Simulation summary

With GLLB-SC, we obtain for InGaO3 [R-3] a calculated smallest direct gap of 3.844 eV. In experiments on InGaO3 (β-Ga2O3 type, C2/m), the band gap is 3.3 eV (approximate).
With GFN1-xTB (tight binding), we obtain for rhombohedral Co3NiSi8 (cobalt nickel silicide) [R-3m] (-2% uniaxial strain along [1-100]) a volume of 13.8 Å³/atom.
With DFT (PBEsol), we obtain for orthorhombic VSe (vanadium selenide) [Cmcm] a lattice constant a of 3.782 Å, a lattice constant b of 5.965 Å, a lattice constant c of 5.936 Å, a density of 6.444 g/cm³ and a mean distance to the nearest neighbour of 2.553 Å.
Calculations on a sheet of SnPtS2Se2 (+1.2% biaxial strain in its plane) with HSEsol (remark: doubtful) yield an ionization potential of 6.65 eV.
Calculations on an ultrathin sheet of CdFePBr with DFT (PBE) (remark: not the ground state) yield a work function of 5.30 eV.
With DFT (PBE), we obtain for monoclinic Ta2TiC3 (tantalum titanium carbide) [C2/m] (-4.5% uniaxial strain along [100]) a density of states within about 0.4 eV of the Fermi level of 0.290 states/eV per atom, an energy relative to the unstrained cell of 45.62 meV/atom and a uniaxial stress, positive in tension of -31.72 GPa.
With DFT (PBE), we obtain for monoclinic V3Co4NiSi4 (vanadium cobalt nickel silicide) [Pm] (-1.6% biaxial strain in the (001) plane) a magnetic moment of 0.12 μB/atom.
With DFT (PBE), we obtain for monoclinic HfSnS3Se [Cm] (remark: doubtful) a density of states within about 0.2 eV of the Fermi level of 0.103 states/eV per atom.